Relaxed structures from a DFT study of interstitial Ru in Zn4SeS3 (P-43m)

They can include metastable forms and reference structures, such as a clean host or a free molecule. Learned potentials proposed many of the starting structures, and made any amorphous part.

A periodic cell (RuS18Se6Zn24, charge -3, net moment 1 μB), relaxed in DD-RSH-CAM:
49
Lattice="-5.4591 -5.4591 5.4591 -5.4591 5.4591 5.4591 -5.4591 0 -10.9182" pbc="T T T"
Zn -6.893 1.339 -6.937
S -8.281 -2.767 -5.641
S -8.243 2.723 -5.641
Se -5.572 -0.073 -5.471
Se -10.784 -5.338 -5.345
Zn -9.607 1.586 -4.152
Zn -4.084 1.251 -4.085
Zn -7.109 -1.439 -4.024
Zn -8.712 -3.453 -3.257
S -11.091 -2.779 -2.821
S -8.269 0.35 -2.81
S -11.089 2.724 -2.781
S -2.67 0.005 -2.69
Ru -7.169 -2.272 -1.677
Zn -9.509 -1.418 -1.659
Zn -12.416 1.345 -1.452
Zn -4.046 -1.408 -1.391
Zn -6.888 1.522 -1.431
Zn -9.653 3.907 -1.37
Se -10.951 -0.048 -0.116
Se -5.496 0.047 -0.051
S -8.231 2.694 0.044
S -8.437 -2.592 0.247
Zn -12.299 -1.541 1.253
Zn -6.861 -1.437 1.338
Zn -1.381 -1.283 1.309
Zn -4.111 1.455 1.343
Zn -9.567 1.278 1.371
Zn -6.927 3.985 1.454
S -13.754 -0.403 2.63
S -2.817 0.006 2.638
S -10.658 2.853 2.571
S -10.89 -2.767 2.667
S -5.482 -2.742 2.67
S -8.152 -0.001 2.733
S -5.491 2.711 2.768
Zn -9.465 -1.478 3.95
Zn -4.096 -1.406 3.979
Zn -12.378 0.898 4.021
Zn -6.741 -4.131 4.091
Zn -6.9 1.393 4.088
S -8.178 -2.778 5.375
Se -5.471 -0.01 5.441
Se -10.857 -0.222 5.496
S -8.188 2.748 5.479
Zn -6.92 -1.423 6.8
Zn -9.588 1.408 6.773
S -8.27 -0.019 8.083
Zn -9.618 -1.298 9.515
